We ran LDA on Cd5ZnS2Se4 [P3m1] and found that its hole mass (harmonic mean over directions) is 0.188 m_e.